Compound; Symmetry; System; Functional; Remark; Phonon-limited resistivity at 300 K [μΩ cm]
orthorhombic Hf2ZrN (hafnium zirconium nitride); Immm, No. 71; on the lattice of Hf2TiN; r2SCAN meta-GGA; -; 29.4
tetragonal MgPd5Te (magnesium palladium telluride); P4/mmm, No. 123; -; DFT (PBEsol); -; 17.5
hexagonal Y3NiGa3Si2 (yttrium nickel gallium silicide); P-62m, No. 189; -; r2SCAN meta-GGA; -; 45.1
hexagonal Zr3Si5 (zirconium silicide); P-62m, No. 189; -; DFT (PBEsol); -; 49.9
cubic IrSi2 (iridium silicide); Fm-3m, No. 225; -; r2SCAN meta-GGA; -; 16.7
tetragonal Ti2GaSn intermetallic; I-4m2, No. 119; -; DFT (PBEsol); -; 30.2
hexagonal Sc3GaN (scandium gallium nitride); P6_3/mmc, No. 194; -; r2SCAN meta-GGA; doubtful; 89.3
Hf2SnSb3; P-4m2; -; DFT (PBEsol); -; 31.1